{"compound": "Ba3SrBi2In2S10", "space_group": "Cm", "method": "DFT (r2SCAN)", "average distance from Ba to its 8 nearest neighbors [Å]": 3.298, "average distance from Sr to its 8 nearest neighbors [Å]": 3.199}
{"compound": "BaSrMg3O5", "space_group": "Imm2", "method": "DFT (r2SCAN)", "average distance from Ba to its 8 nearest neighbors [Å]": 2.767}